Simulation summary

bare Si(001)-2×1, band of the wag of AsH2 bonded to Si (mixed with the antisymmetric Si-C stretch of CH bonded to three Si; skeletal bend at CH bonded to three Si; one mode per cell) at the reacting site after the step AsH3(g) → AsH2* + H* (at the two atoms of one dimer (bare Si and bare C)), 2.4 nm² supercell
functional: rev-vdW-DF2
remark: not checked against measurements; the product may have lower forms; less sure, as it couples to atoms that were held
infrared intensity (per cell, field normal to the surface): 1.6 km/mol

hydroxylated α-cristobalite SiO2(101) (single silanols, 4.9 OH/nm²), band of the skeletal bend at SiH bonded to two N and O (mixed with the skeletal bend at N bonded to two C, Hf and Si; one mode per cell) at the reacting site after the step Hf-O-H* + SiH(NMe2)3 → Hf-O-SiH(NMe2)2* + HNMe2 (earlier: HfCl4 binds at O-H and loses Cl as HCl, then H2O replaces the grafted group's Cl with OH, releasing HCl (three times)), 1.6 nm² supercell
functional: PBEsol
remark: not checked against measurements; the product may have lower forms
infrared intensity (per cell, field normal to the surface): 2.3 km/mol

(0001) face of beta-Si3N4 carrying 6.0 NH2 sites and 6.0 NH sites per nm², band of the Hf-N stretch of NH2 bonded to Hf (the lower in wavenumber of 2 such; one mode per cell) at the reacting site after the step N-HfCl2(NH2)* + NH3 → N-HfCl(NH2)2* + HCl (earlier: HfCl4 binds at N-H and loses Cl as HCl, then NH3 replaces the grafted group's Cl with NH2, releasing HCl), 1.5 nm² supercell
functional: r²SCAN+rVV10
remark: not checked against measurements; the product may have lower forms; less sure, as it couples to atoms that were held
infrared intensity (per cell, field normal to the surface): 0.3 km/mol

a-InGaZnO4 terminated by OH at an areal density of 6.9 nm⁻², band of the Ga-O stretch of OH bonded to Ga (one mode per cell) at the reacting site after the step O-H* + Si(OEt)4 → O-Si(OEt)3* + EtOH, 1.2 nm² supercell
functional: rev-vdW-DF2
remark: not checked against measurements; one small patch, and a learned potential made the glass; the product may have lower forms
infrared intensity (per cell, field normal to the surface): 14 km/mol